Calculated properties

HSE06 run on V_C near the SiO2/4H-SiC(11-20) interface, at a depth of 6.9 Å in the 4H-SiC from interface 1, site bound to 4 Si (remark: one site in one model; this method missed its lab check) finished: vertical level above valence band of 4H-SiC (charge +2 to +1) = 2.13 eV, relaxation energy after the vertical transition (charge +2 to +1) = 0.57 eV, vertical level above valence band of 4H-SiC (charge +1 to +2) = 0.90 eV, relaxation energy after the vertical transition (charge +1 to +2) = 0.66 eV, mass-weighted displacement ΔQ between the charge states (+2/+1) = 2.2 amu^½ Å